DFT results

| formula | space group | method | minimum optical phonon frequency ω_min at the Γ point (imaginary modes negative) [cm-1] |
|---|---|---|---|
| NaAuSe | Cmcm, orthorhombic | BEEF-vdW | 13.75 |